| Crystal | Space group | System | Theory | Remark | Result |
|---|---|---|---|---|---|
| Cd3In | Pm-3m | - | LAK | not checked against measurements; the lattice has imaginary phonons at 295 K in one or more functionals | ρλ at constant λ 8.44 ×10⁻¹⁶ Ω m² |
| BaZnPb | P6$_3$/mmc, No. 194 | at the r2SCAN equilibrium geometry | LAK | - | ρλ along the a axis at constant λ 111 ×10⁻¹⁶ Ω m²; ρ₀λ product along c (constant mean free path approximation) 278 ×10⁻¹⁶ Ω m²; resistivity scaling figure of merit ρλ (constant-λ approximation, from orientation-averaged σ) 139 ×10⁻¹⁶ Ω m² |
| Ti3Rh5 | Pbam | r2SCAN structure, axes c < a < b | HSE06 hybrid DFT | - | ρλ along the a axis at constant λ 24.8 ×10⁻¹⁶ Ω m²; product of bulk resistivity and electron mean free path for current along b, with constant mean free path 16.0 ×10⁻¹⁶ Ω m²; ρ₀λ product along c (constant mean free path approximation) 18.4 ×10⁻¹⁶ Ω m²; resistivity scaling figure of merit ρλ (constant-λ approximation, from orientation-averaged σ) 19.1 ×10⁻¹⁶ Ω m² |
| Ti2GeC MAX phase | P63/mmc | r2SCAN structure | r2SCAN meta-GGA | - | ρλ along the a axis at constant λ 11.5 ×10⁻¹⁶ Ω m²; ρ₀λ product along c (constant mean free path approximation) 15.4 ×10⁻¹⁶ Ω m²; resistivity scaling figure of merit ρλ (constant-λ approximation, from orientation-averaged σ) 12.5 ×10⁻¹⁶ Ω m² |
| TaB | Cmcm | r2SCAN structure, axes c < a < b | r2SCAN meta-GGA | - | ρλ along the a axis at constant λ 19.2 ×10⁻¹⁶ Ω m²; product of bulk resistivity and electron mean free path for current along b, with constant mean free path 13.0 ×10⁻¹⁶ Ω m²; ρ₀λ product along c (constant mean free path approximation) 12.9 ×10⁻¹⁶ Ω m²; resistivity scaling figure of merit ρλ (constant-λ approximation, from orientation-averaged σ) 14.5 ×10⁻¹⁶ Ω m² |
| Pt$_2$Al$_3$ | P$\bar{3}$m1, No. 164 | - | DFT (PBEsol) | not checked against measurements | ρλ along the a axis at constant λ 14.3 ×10⁻¹⁶ Ω m²; ρ₀λ product along c (constant mean free path approximation) 27.5 ×10⁻¹⁶ Ω m²; directionally averaged resistivity–mean free path product, constant-λ approximation 17.0 ×10⁻¹⁶ Ω m² |
| Lu$_2$Pd$_2$Pb | P4/mbm, No. 127 | at the r2SCAN equilibrium geometry | HSE06 hybrid DFT | - | ρλ along the a axis at constant λ 18.7 ×10⁻¹⁶ Ω m²; ρ₀λ product along c (constant mean free path approximation) 10.9 ×10⁻¹⁶ Ω m²; resistivity scaling figure of merit ρλ (constant-λ approximation, from orientation-averaged σ) 15.1 ×10⁻¹⁶ Ω m² |
| Zr$_5$Te$_4$ | I4/m, No. 87 | at the r2SCAN equilibrium geometry | r2SCAN+SOC | - | ρλ along the a axis at constant λ 25.2 ×10⁻¹⁶ Ω m²; ρ₀λ product along c (constant mean free path approximation) 27.7 ×10⁻¹⁶ Ω m²; resistivity scaling figure of merit ρλ (constant-λ approximation, from orientation-averaged σ) 26.0 ×10⁻¹⁶ Ω m² |
| half-Heusler MgCuSn | - | - | r2SCAN meta-GGA | not checked against measurements | ρλ at constant λ 10.7 ×10⁻¹⁶ Ω m² |
| Pd5InAs | P4/mmm | r2SCAN structure | LAK | - | ρλ along the a axis at constant λ 35.3 ×10⁻¹⁶ Ω m²; ρ₀λ product along c (constant mean free path approximation) 25.3 ×10⁻¹⁶ Ω m²; resistivity scaling figure of merit ρλ (constant-λ approximation, from orientation-averaged σ) 31.2 ×10⁻¹⁶ Ω m² |
| Ti$_2$AlC MAX phase | P6$_3$/mmc, No. 194 | - | TASK | not checked against measurements | ρλ along the a axis at constant λ 12.3 ×10⁻¹⁶ Ω m²; ρ₀λ product along c (constant mean free path approximation) 48.5 ×10⁻¹⁶ Ω m²; directionally averaged resistivity–mean free path product, constant-λ approximation 16.4 ×10⁻¹⁶ Ω m² |
| D011 Al$_3$Ni | - | - | TASK | not checked against measurements | ρλ along the a axis at constant λ 18.8 ×10⁻¹⁶ Ω m²; product of bulk resistivity and electron mean free path for current along b, with constant mean free path 13.2 ×10⁻¹⁶ Ω m²; ρ₀λ product along c (constant mean free path approximation) 16.7 ×10⁻¹⁶ Ω m²; directionally averaged resistivity–mean free path product, constant-λ approximation 15.9 ×10⁻¹⁶ Ω m² |
| AuCu3-type YSn$_3$ | Pm$\bar{3}$m, No. 221 | - | LAK | not checked against measurements | ρλ at constant λ 8.96 ×10⁻¹⁶ Ω m² |
| LaPd$_2$Al$_2$ | P4/nmm, No. 129 | at the r2SCAN equilibrium geometry | r2SCAN+SOC | - | ρλ along the a axis at constant λ 9.95 ×10⁻¹⁶ Ω m²; ρ₀λ product along c (constant mean free path approximation) 36.8 ×10⁻¹⁶ Ω m²; resistivity scaling figure of merit ρλ (constant-λ approximation, from orientation-averaged σ) 13.1 ×10⁻¹⁶ Ω m² |
| CsCl-type ruthenium monosilicide | Pm$\bar{3}$m, No. 221 | at the r2SCAN equilibrium geometry | DFT (PBEsol) | - | ρλ at constant λ 16.6 ×10⁻¹⁶ Ω m² |
| CsCl-type LiAg | Pm-3m | r2SCAN structure | LAK | - | ρλ at constant λ 9.52 ×10⁻¹⁶ Ω m² |
| TiCuGe | Pnma, No. 62 | geometry optimized at the r²SCAN level, axis convention b < a < c | LAK | - | ρλ along the a axis at constant λ 13.7 ×10⁻¹⁶ Ω m²; product of bulk resistivity and electron mean free path for current along b, with constant mean free path 24.6 ×10⁻¹⁶ Ω m²; ρ₀λ product along c (constant mean free path approximation) 24.6 ×10⁻¹⁶ Ω m²; resistivity scaling figure of merit ρλ (constant-λ approximation, from orientation-averaged σ) 19.5 ×10⁻¹⁶ Ω m² |
| SrNi$_3$Ge$_2$ | P6$_3$/mmc, No. 194 | - | r2SCAN meta-GGA | not checked against measurements | ρλ along the a axis at constant λ 9.14 ×10⁻¹⁶ Ω m²; ρ₀λ product along c (constant mean free path approximation) 128 ×10⁻¹⁶ Ω m²; directionally averaged resistivity–mean free path product, constant-λ approximation 13.2 ×10⁻¹⁶ Ω m² |
| Nb$_5$Pd$_4$P$_4$ | I4/m, No. 87 | at the r2SCAN equilibrium geometry | r2SCAN+SOC | - | ρλ along the a axis at constant λ 24.4 ×10⁻¹⁶ Ω m²; ρ₀λ product along c (constant mean free path approximation) 22.7 ×10⁻¹⁶ Ω m²; resistivity scaling figure of merit ρλ (constant-λ approximation, from orientation-averaged σ) 23.8 ×10⁻¹⁶ Ω m² |
| PtGa | P213 | r2SCAN structure | r2SCAN+SOC | - | ρλ at constant λ 29.4 ×10⁻¹⁶ Ω m² |
| La3Sn4 | Cmcm | r2SCAN structure, axes a < b < c | r2SCAN meta-GGA | - | ρλ along the a axis at constant λ 34.4 ×10⁻¹⁶ Ω m²; product of bulk resistivity and electron mean free path for current along b, with constant mean free path 61.1 ×10⁻¹⁶ Ω m²; ρ₀λ product along c (constant mean free path approximation) 30.9 ×10⁻¹⁶ Ω m²; resistivity scaling figure of merit ρλ (constant-λ approximation, from orientation-averaged σ) 38.5 ×10⁻¹⁶ Ω m² |
| TaRuP | Pnma, No. 62 | geometry optimized at the r²SCAN level, axis convention b < a < c | HSE06 hybrid DFT | - | ρλ along the a axis at constant λ 39.3 ×10⁻¹⁶ Ω m²; product of bulk resistivity and electron mean free path for current along b, with constant mean free path 35.7 ×10⁻¹⁶ Ω m²; ρ₀λ product along c (constant mean free path approximation) 67.3 ×10⁻¹⁶ Ω m²; resistivity scaling figure of merit ρλ (constant-λ approximation, from orientation-averaged σ) 43.9 ×10⁻¹⁶ Ω m² |
| SrPdTl$_2$ | Cmcm, No. 63 | r²SCAN geometry, a < c < b setting | r2SCAN meta-GGA | - | ρλ along the a axis at constant λ 13.3 ×10⁻¹⁶ Ω m²; product of bulk resistivity and electron mean free path for current along b, with constant mean free path 19.1 ×10⁻¹⁶ Ω m²; ρ₀λ product along c (constant mean free path approximation) 16.4 ×10⁻¹⁶ Ω m²; resistivity scaling figure of merit ρλ (constant-λ approximation, from orientation-averaged σ) 15.9 ×10⁻¹⁶ Ω m² |
| PtTl$_2$ | I4/mcm, No. 140 | at the r2SCAN equilibrium geometry | LAK | - | ρλ along the a axis at constant λ 15.0 ×10⁻¹⁶ Ω m²; ρ₀λ product along c (constant mean free path approximation) 21.7 ×10⁻¹⁶ Ω m²; resistivity scaling figure of merit ρλ (constant-λ approximation, from orientation-averaged σ) 16.7 ×10⁻¹⁶ Ω m² |
| SrAg2Si2 | I4/mmm | r2SCAN structure | r2SCAN meta-GGA | - | ρλ along the a axis at constant λ 17.5 ×10⁻¹⁶ Ω m²; ρ₀λ product along c (constant mean free path approximation) 12.5 ×10⁻¹⁶ Ω m²; resistivity scaling figure of merit ρλ (constant-λ approximation, from orientation-averaged σ) 15.4 ×10⁻¹⁶ Ω m² |
| MAX-phase V$_2$GaC | - | - | LAK | not checked against measurements | ρλ along the a axis at constant λ 9.75 ×10⁻¹⁶ Ω m²; ρ₀λ product along c (constant mean free path approximation) 21.1 ×10⁻¹⁶ Ω m²; directionally averaged resistivity–mean free path product, constant-λ approximation 11.9 ×10⁻¹⁶ Ω m² |
| YNiAl$_4$ | Cmcm, No. 63 | r²SCAN geometry, a < c < b setting | r2SCAN+SOC | - | ρλ along the a axis at constant λ 12.2 ×10⁻¹⁶ Ω m²; product of bulk resistivity and electron mean free path for current along b, with constant mean free path 33.7 ×10⁻¹⁶ Ω m²; ρ₀λ product along c (constant mean free path approximation) 14.7 ×10⁻¹⁶ Ω m²; resistivity scaling figure of merit ρλ (constant-λ approximation, from orientation-averaged σ) 16.7 ×10⁻¹⁶ Ω m² |
| hexagonal zirconium monophosphide | - | at the r2SCAN equilibrium geometry | r2SCAN meta-GGA | - | ρλ along the a axis at constant λ 21.5 ×10⁻¹⁶ Ω m²; ρ₀λ product along c (constant mean free path approximation) 37.0 ×10⁻¹⁶ Ω m²; resistivity scaling figure of merit ρλ (constant-λ approximation, from orientation-averaged σ) 25.0 ×10⁻¹⁶ Ω m² |
| Nb$_3$Bi | Pm$\bar{3}$n, No. 223 | at the r2SCAN equilibrium geometry | LAK | - | ρλ at constant λ 40.6 ×10⁻¹⁶ Ω m² |
| Li2RhAl | F-43m | - | DFT (PBEsol) | not checked against measurements | ρλ at constant λ 9.50 ×10⁻¹⁶ Ω m² |
| tetragonal BaNi$_2$P$_4$ | - | at the r2SCAN equilibrium geometry | HSE06 hybrid DFT | - | ρλ along the a axis at constant λ 21.5 ×10⁻¹⁶ Ω m²; ρ₀λ product along c (constant mean free path approximation) 22.7 ×10⁻¹⁶ Ω m²; resistivity scaling figure of merit ρλ (constant-λ approximation, from orientation-averaged σ) 21.9 ×10⁻¹⁶ Ω m² |
| Ni2Ge | Pnma | r2SCAN structure, axes b < a < c | r2SCAN+SOC | - | ρλ along the a axis at constant λ 11.4 ×10⁻¹⁶ Ω m²; product of bulk resistivity and electron mean free path for current along b, with constant mean free path 12.0 ×10⁻¹⁶ Ω m²; ρ₀λ product along c (constant mean free path approximation) 13.7 ×10⁻¹⁶ Ω m²; resistivity scaling figure of merit ρλ (constant-λ approximation, from orientation-averaged σ) 12.3 ×10⁻¹⁶ Ω m² |